Simulation summary

PtN2, (001) film, about 12 Å thick, with Sb for the outermost N by r2SCAN → electron affinity χ 3.85 eV
orthorhombic magnesium cadmium sulfide MgCdS2 in Pmmn, (010) facet, film thickness 15.9 Å by HSE06 → electron affinity χ 3.54 eV
orthorhombic CaCs2ClI3 in Immm, (010) facet, film thickness 6.0 Å by HSEsol → electron affinity χ 1.47 eV
orthorhombic InCaClBr2 in Cmcm, (100) facet, film thickness 8.5 Å by PBEsol → electron affinity χ 2.90 eV
monoclinic magnesium cadmium selenide MgCd4Se5 in Cm, (010) facet, film thickness 6.4 Å by r2SCAN → electron affinity χ 3.85 eV
tetragonal Ca-Mg-Bi compound CaMgBi in I4/mmm, (100) facet, film thickness 4.5 Å by LDA → electron affinity χ 2.98 eV
monoclinic aluminum telluride Al2Te5 in C2/m, free-standing 2D crystal, 3-layer slab by LDA → electron affinity χ 4.01 eV
Zr3S2Se4, neutral Zr vacancy defect (Vac_Zr) (next to 4 S and 2 Se) in a sheet, periodic cell with 27 atoms by r²SCAN+rVV10 (remark: doubtful) → electron affinity χ 4.78 eV